ωB97X-D3(BJ) gives gaseous Cu(CO)2⁻ (triplet, anion of: dicarbonylcopper) a central atom–ligand distance d(Cu–C) of 1.798 Å and a C–Cu–C valence angle of 180 deg.
PBE0-D3(BJ) gives gaseous [CuEt]2 a R(Cu-C), central atom-ligand of 1.922 Å, an IAO net atomic charge on the central copper atom of 0.47 e, a net atomic charge of the central copper atom by Bader partitioning of 0.34 e and a M···M distance (M = central atom) of 2.418 Å.
ωB97X-D3(BJ) gives the product complex of the gas-phase silylation Cu(P(CH3)3)Cp + SiH4 → Cu(P(CH3)3)(SiH3) + CpH (S = 0) a Cu–C distance (bond broken in the reaction) of 2.08 Å, a Cu–C Mayer BO (bond cleaved in the reaction) of 0.98, a H–Si distance (bond broken in the reaction) of 3.20 Å, a H–Si Mayer BO (bond cleaved in the reaction) of 0.00, a separation of the copper and silicon atoms between which the reaction forms a bond of 2.31 Å and a Mayer bond order of the new Cu–Si bond made by the reaction of 0.83.
ωB97X-D3(BJ) gives the gas-phase reaction Cu(acac)2 + Zn(C2H5)2 → Cu(C2H5)(acac) + Zn(C2H5)(acac) (acac: acetylacetonate) a r_Cu–C (new bond in product 1) of 1.92 Å, a Mayer bond order (MBO) of the newly formed Cu–C bond in the first product of 0.99, a Hirshfeld atomic charge of copper in product 1 of 0.56 e, a Zn-O bond length in the second product (bond formed by the reaction) of 1.95 Å, a MBO of the newly formed Zn–O bond in product 2 of 1.01 and a q_Hirshfeld(Zn) in product 2 of 0.51 e.